Computed values

formula; space group; functional; remark; result
half-Heusler ZrRhBi(111) surface; -; r²SCAN; may be polar; surface energy 1.7 J m-2
Ca1 Hg1 Sn1 Sr1; P4/nmm; r²SCAN; -; net magnetic moment μ 0.0 Bohr magnetons per atom
Ba1 O8 Sr2 V2; R-3m; HSE06; -; "optical permittivity ε_opt 3.48; wavenumber of the lowest optical phonon at the Γ point -102 cm⁻¹; maximum zone-center phonon frequency with LO-TO splitting 954 cm⁻¹"
cation-ordered rock-salt Li3NbO4; -; r²SCAN; -; four-phonon contribution to the total scattering rate of heat-carrying phonons at room temperature (BTE, r2SCAN) 5.7 %